Calculated properties

Task: estimate the r2SCAN+rVV10 result for the tetragonal ScZr₂Sb(110) surface (I-4, tetragonal).
Answer: workfunction 3.32 eV